Calculated properties

Ba$_2$ScGaS$_5$ in Cmc2$_1$, No. 36 was studied in r²SCAN+rVV10 shifted to the HSE06 gap, where its zero-frequency electronic refractive index equals 2.32, its clamped-ion dielectric permittivity ε(∞) equals 5.39, its refractive index at 589 nm equals 2.44, its Δn (long-wavelength limit) equals 0.057, its Δn at 589 nm equals 0.072 and its Abbe coefficient equals 14. BaCaI$_4$ in P2/m, No. 10 was studied in r²SCAN+rVV10 shifted to the HSE06 gap, where its zero-frequency electronic refractive index equals 1.90, its clamped-ion dielectric permittivity ε(∞) equals 3.60, its refractive index at 589 nm equals 1.95, its Δn (long-wavelength limit) equals 0.039, its Δn at 589 nm equals 0.044 and its Abbe coefficient equals 23. Ba2BeSb2 in Ibam was studied in r²SCAN+rVV10 shifted to the HSE06 gap, where its zero-frequency electronic refractive index equals 3.16, its clamped-ion dielectric permittivity ε(∞) equals 9.96, its refractive index at 589 nm equals 3.69, its Δn (long-wavelength limit) equals 0.281, its Δn at 589 nm equals 0.098 and its optical absorption edge at 1 μm⁻¹ (direct transitions only) equals 1.06 eV. ordered Rb0.25K0.75F in Cmmm, no. 65 was studied in r²SCAN shifted to the HSE06 gap, where its zero-frequency electronic refractive index equals 1.40, its clamped-ion dielectric permittivity ε(∞) equals 1.97, its refractive index at 589 nm equals 1.41, its Δn (long-wavelength limit) equals 0.000, its Δn at 589 nm equals 0.000 and its Abbe coefficient equals 98. BaPdMoO6 in P312 was studied in r²SCAN shifted to the HSE06 gap, where its zero-frequency electronic refractive index equals 2.33, its clamped-ion dielectric permittivity ε(∞) equals 5.42, its refractive index at 589 nm equals 2.49, its Δn (long-wavelength limit) equals 0.266, its Δn at 589 nm equals 0.335 and its Abbe coefficient equals 9.6. Ac3Ga5SnO14 in P321 was studied in r²SCAN shifted to the HSE06 gap, where its zero-frequency electronic refractive index equals 1.86, its clamped-ion dielectric permittivity ε(∞) equals 3.48, its refractive index at 589 nm equals 1.89, its Δn (long-wavelength limit) equals 0.015, its Δn at 589 nm equals 0.015 and its Abbe coefficient equals 46. Within r²SCAN+rVV10 shifted to the HSE06 gap, orthorhombic silicon phosphide in Cmc2$_1$, No. 36 is found to have a zero-frequency electronic refractive index of 2.99, a clamped-ion dielectric permittivity ε(∞) of 8.94, a refractive index at 589 nm of 3.29, a Δn (long-wavelength limit) of 0.204, a Δn at 589 nm of 0.229 and an optical absorption edge at 1 μm⁻¹ (direct transitions only) of 2.59 eV. Within r²SCAN+rVV10 shifted to the HSE06 gap, Cs$_3$Dy$_2$YS$_6$ in C2/m, No. 12 is found to have a zero-frequency electronic refractive index of 2.17, a clamped-ion dielectric permittivity ε(∞) of 4.72, a refractive index at 589 nm of 2.27, a Δn (long-wavelength limit) of 0.053, a Δn at 589 nm of 0.067 and an Abbe coefficient of 16.